r2SCAN ΔSCF on r2SCAN+rVV10 geometries run on bare non-crystalline InGaZnO4, surface Zn atom (bonded to 3 O, and to O of the adsorbate; 1.3 Å below the adsorbate-free surface's top heavy atom) beside reacted H2O2 (split into HO2 (on Zn) and H (on O)), areal coverage of 0.86 per square nanometer (remark: its lab check passed, but had no case like this; one small patch, and a learned potential made the glass; other products may be lower) finished: Zn 2p3/2 core-level shift with respect to the substrate line = 0.58 eV, initial-state part of BE(Zn 2p3/2) − BE(substrate Zn 2p3/2) = 0.34 eV, final-state term of ΔEB(Zn 2p3/2) relative to the substrate peak = 0.24 eV
PBEsol ΔSCF on r2SCAN+rVV10 geometries run on hydroxylated wurtzite ZnO(0001) surface with 5.6 OH per nm² in bridge sites, surface Zn atom (bonded to 3 O, and to O of the adsorbate; 1.3 Å below the adsorbate-free surface's top heavy atom; Zn-O 1.96 to 1.98 Å, Zn-adsorbate O 2.06 Å) beside intact adsorbed acetic acid, areal coverage of 0.92 per square nanometer (remark: the slab has an unscreened polarization field; the slab's own field lowers the top's lines by roughly 0.2 eV against the substrate's; at best metastable, as a reacted form is lower; a bond of the surface opens) finished: Zn 2p3/2 core-level shift with respect to the substrate line = 0.35 eV
HSE06 ΔSCF on r2SCAN+rVV10 geometries run on clean β-Si3N4(0001) surface, Zn atom (in C2H5Zn; bonded to C, and to 3 N and Si of the surface) of reacted ZnEt2 (split into C2H5Zn (on N and Si) and C2H5 (on Si)), areal coverage of 0.67 per square nanometer (remark: not checked against measurements; the surface is metastable, as it has a lower form; other products may be lower; less sure, as electrons probably drifted into a level that the hole pulls down) finished: core-level Zn 2p3/2 binding-energy shift (relative to Zn bonded to 2 C in gaseous ZnEt2) = 0.29 eV
PBEsol ΔSCF on r2SCAN+rVV10 geometries run on (101) face of alpha-cristobalite SiO2 carrying 4.9 hydroxyls per square nanometre as single silanols, Zn atom (in C2H7HfO3Zn; bonded to 2 O and C) of the adsorbed product of the step Hf-O-H* + ZnEt2 → Hf-O-ZnEt* + C2H6 (earlier: HfCl4 binds at O-H and loses Cl as HCl, then H2O replaces the grafted group's Cl with OH, releasing HCl (three times)), areal coverage of 0.61 per square nanometer (remark: not checked against measurements; the product may have lower forms) finished: core-level Zn 2p3/2 binding-energy shift (relative to Zn bonded to 2 C in gaseous ZnEt2) = -0.32 eV
r2SCAN ΔSCF on r2SCAN+rVV10 geometries run on zinc-blende ZnS(110), with one H2S for each top Zn, a third of them split into SH and H, surface Zn atom (bonded to 4 S; 2.0 Å below the surface's top heavy atom; one of 6 alike) (remark: its lab check passed, but had no case like this; the surface is metastable, as it has a lower form) finished: Zn 2p3/2 core-level shift with respect to the substrate line = 0.08 eV, initial-state part of BE(Zn 2p3/2) − BE(substrate Zn 2p3/2) = -0.08 eV, final-state term of ΔEB(Zn 2p3/2) relative to the substrate peak = 0.16 eV
r2SCAN ΔSCF on r2SCAN+rVV10 geometries run on bare Ir(111), Zn atom (in CH3Zn; bonded to C, and to 3 Ir of the surface) of reacted ZnMe2 (split into CH3Zn (on Ir) and CH3 (on Ir)), coverage 0.98 per nm² (remark: not checked against measurements; other products may be lower) finished: core-level Zn 2p3/2 binding-energy shift (relative to Zn bonded to 2 C in gaseous ZnMe2, after adding the adsorbate-free surface's work function) = -2.38 eV, initial-state part of the Zn 2p3/2 shift (relative to Zn bonded to 2 C in gaseous ZnMe2, after adding the adsorbate-free surface's work function) = 0.78 eV, final-state (screening) part of the Zn 2p3/2 shift (relative to Zn bonded to 2 C in gaseous ZnMe2, after adding the adsorbate-free surface's work function) = -3.16 eV